A surface Ru atom (bonded to 3 H and 9 Ru, and to Si of the adsorbate; 0.2 Å above the adsorbate-free surface's top heavy atom; one of 2 alike) beside intact adsorbed SiH3 on Ru(0001) surface with a monolayer of hydrogen adsorbed at fcc hollow sites (adsorbed at a surface density of 0.99 × 10¹⁴ per cm²) was studied in r²SCAN+rVV10 (remark: a bond of the surface opens), where its minimum bond distance r_min(Ru–H) equals 1.67 Å, its maximum Ru–H bond length equals 1.87 Å, its Ru-Ru bond length (min) equals 2.69 Å, its longest Ru–Ru bond length equals 2.78 Å and its d(Ru–Si_ads) equals 2.42 Å.